crystal, case, theory, remark, result
removal of one hydrogen atom from an isolated GeH(GeH₃) molecule to leave Ge(GeH₃), -, B2GP-PLYP-D3(BJ)//ωB97X-D3(BJ), not checked against measurements, ΔE_diss(0 K) 2.80 eV
isolated Pt adatom on the bare AlN(101̄0) surface, -, transition-state theory on rev-vdW-DF2 with r2SCAN+rVV10's prefactor, the same calculation in r2SCAN+rVV10 missed its lab check on barriers, adatom hop rate per path along the easy diffusion direction at 25 °C 1.5 s⁻¹; adatom hop rate per path along the easy diffusion direction at 100 °C 440 s⁻¹; adatom hop rate per path along the easy diffusion direction at 250 °C 280000 s⁻¹; adatom hop rate per path along the easy diffusion direction at 400 °C 9.8e+06 s⁻¹
"a-InGaZnO₄ (low density, 5.53 g/cc)", "In atom (with a share of the trapped electrons; neighbours O at 2.14, 2.21, 2.22 and 2.56 Å; nearest metal Ga at 2.65 Å; 1.84 Å from the defect) at an O vacancy (charge 0; the missing O was bonded to 2 In and 1 Ga; nearest metals Ga at 1.8 Å, In at 1.8 Å, In at 2.7 Å, Ga at 2.9 Å and Zn at 3.3 Å)", HSE06 on r2SCAN geometries, "such values missed their lab check, which had only other elements; a learned potential made the glass", nuclear quadrupole interaction constant C_Q(¹¹⁵In) -418 MHz; asymmetry parameter η of the electric field gradient tensor 0.34
gas-phase DEA reaction e⁻ + GeBr → Ge⁻ + Br, -, B2GP-PLYP-D3(BJ)//ωB97X-D3(BJ), not checked against measurements, 0 K thermochemical threshold energy 2.35 eV
wurtzite Al₀.₆₇Sc₀.₃₃N:Ca (6.25% of cation sites) with compensating N vacancies (2.08% of N sites), "stress-free, Al₂₉Sc₁₆Ca₃N₄₇ SQS supercell, one configuration", r2SCAN, the same calculation in r2SCAN+rVV10 missed its lab check, k_t^2 19.2 %
"amorphous mixed oxide of indium, gallium and zinc in the atomic proportions 1:1:2", "In atom (bonded to 5 O at 2.09 to 2.21 Å), quenched sample no. 6, free of defects", LAK on r2SCAN geometries, "such values missed their lab check, which had only other elements; a learned potential made the glass", nuclear quadrupole interaction constant C_Q(¹¹⁵In) 212 MHz
a-InGaO (In:Ga = 1:2), "In atom (neighbours O at 2.06, 2.09, 2.10, 2.14 and 2.22 Å; nearest metal Ga at 3.13 Å; 2.52 Å from the defect) at interstitial H (charge 0; as H on metal; nearest metals Ga at 2.1 Å, Ga at 2.5 Å, In at 2.5 Å, Ga at 2.6 Å and Ga at 3.1 Å)", LAK on r2SCAN geometries, a learned potential made the glass; this form is never the stable one in HSE06, site-projected s spin magnetisation (PAW sphere) -0.004 electrons; α minus β p-electron population in the atom's PAW sphere -0.004 electrons; d component of the site-projected spin magnetisation (PAW sphere) 0.001 electrons
the reaction Ti(N(CH3)2)2Cl2* → Ti(CH3NCH2)(N(CH3)2)Cl2* + H* on Al-terminated γ-TiAl(110), -, harmonic transition-state theory on RPBE//rev-vdW-DF2, -, "log10(k_f/s⁻¹) at 200 °C -0.6; log10(k_f/s⁻¹) at 300 °C 1.8; log10(k_f/s⁻¹) at 400 °C 3.6; common logarithm of the rate constant of the back reaction in s⁻¹ per site, at 300 °C and unit coverages 3.0; base-10 logarithm of the reactive sticking coefficient at 300 °C -16.9"